crystal & symmetry & case & method & Bader charge on Rh [e] & magnetic moment on the Rh atom [Bohr magnetons] & relaxation volume [Å^3] & minimum Rh-Ti distance [Å] & minimum Rh-Ta distance [Å] & minimum Rh-N distance [Å] \\
\hline
TiTaN2 & I4_1/amd, no. 141 & rhodium-on-nitrogen substitution, atomically ordered alloy & r2SCAN meta-GGA & -1.37 & 0 & 14.0 & 2.25 & 2.41 & 2.93 \\